Computed values

We ran HSE on B on Si's site with added H near the interface of pseudomorphic Si0.75Ge0.25 on Si(001) (7.5 Å on the silicon side of interface no. 1) (remark: one site in one model; not checked against measurements) and found that its binding energy (positive if bound) relative to interstitial H 6.8 Å into the Si (Fermi level at the VBM of Si0.75Ge0.25) is 0.87 eV, its binding energy (positive if bound) relative to interstitial H 6.8 Å into the Si (Fermi level at mid-gap of Si0.75Ge0.25) is 0.87 eV and its binding energy (positive if bound) relative to interstitial H 6.8 Å into the Si (Fermi level at the CBM of Si0.75Ge0.25) is 0.08 eV.